V5Si3 (I4/mcm, #140) | r2SCAN meta-GGA | density: 5.48 g/cm³ | energy above competing phases: -74 meV/atom | cohesive energy: 5.29 eV/atom | states at Fermi level: 0.58 per eV per atom [measured: density = 5.27 g/cm³]
In2SeS2 (Cc, #9) | r2SCAN+rVV10 | density: 4.59 g/cm³ | energy above competing phases: 46 meV/atom | cohesive energy: 3.52 eV/atom
ScGe2 (Cmcm, #63) | DFT (PBEsol) | density: 5.92 g/cm³ | states at Fermi level: 0.37 per eV per atom
CaNi2Si2 (I4/mmm, #139) | r2SCAN meta-GGA | density: 4.69 g/cm³ | energy above competing phases: -44 meV/atom | cohesive energy: 4.80 eV/atom | states at Fermi level: 0.54 per eV per atom
Ba15BiCu8W8O48 (Pm, #6) | r2SCAN+U | density: 7.67 g/cm³ | energy above competing phases: 23 meV/atom | states at Fermi level: 0.09 per eV per atom
NbPt (Pmmm, #47) | r2SCAN meta-GGA | density: 14.46 g/cm³ | energy above competing phases: 246 meV/atom | cohesive energy: 6.52 eV/atom | states at Fermi level: 0.81 per eV per atom
Ta2MoTe6 (C2/m, #12) | r2SCAN+D4 | density: 8.25 g/cm³ | energy above competing phases: 20 meV/atom | states at Fermi level: 0.27 per eV per atom
GaGe2Si15Te2 (P-3m1) | r2SCAN+D4 | density: 3.39 g/cm³ | energy above competing phases: 25 meV/atom | states at Fermi level: 0.06 per eV per atom
LiCa4B3N6 (Im-3m, #229) | r2SCAN meta-GGA | density: 2.65 g/cm³ | energy above competing phases: -41 meV/atom | cohesive energy: 5.43 eV/atom [measured: density = 2.615 g/cm³ (cubic, X-ray density)]
Cs16Li16Co7O28(SO4) (P1) | r2SCAN+U | density: 4.43 g/cm³ | energy above competing phases: 37 meV/atom
Sr2Ce2O5 (Pbam, #55) | r2SCAN meta-GGA | density: 5.81 g/cm³ | energy above competing phases: 31 meV/atom | cohesive energy: 6.18 eV/atom
ordered Sn0.75Ge0.25O2 (P-421m, #113) | r2SCAN meta-GGA | density: 6.77 g/cm³ | energy above competing phases: 25 meV/atom | cohesive energy: 4.82 eV/atom